According to r²SCAN, AlSb (F-43m) with Ge on 6.25% of the Sb sites (1.1×10²¹ cm⁻³) (periodic array of neutral dopants, at the undoped r2SCAN+rVV10 lattice) (remark: the same calculation in HSE06 missed its lab check) has a spin-orbit correction to the optical mass of the rigid-band host at equal hole concentration of 28 %.
According to HSE06 on r²SCAN geometries, an In atom (bonded to 6 O; 3.90 Å from the defect) at an O vacancy holding one H (charge +1; as H on metal; the missing O was bonded to 2 In and 2 Ga; nearest metals In at 2.1 Å, Ga at 2.2 Å, Ga at 2.4 Å, In at 2.5 Å and Zn at 2.9 Å) in a-In–Ga–Zn–O with cation ratio In:Ga:Zn = 2:3:1 (remark: such values missed their lab check, which had only other elements; a learned potential made the glass) has a QCC C_Q for In-115 of -277 MHz.